DFT results

| compound | symmetry | case | theory | closest molybdenum–oxygen distance, charge state -4 [Å] | off-centre displacement of the Mo atom at charge -4 [Å] |
|---|---|---|---|---|---|
| Si2ON2 | Cmc21 | Mo on Si's site | r²SCAN | 1.96 | 0.79 |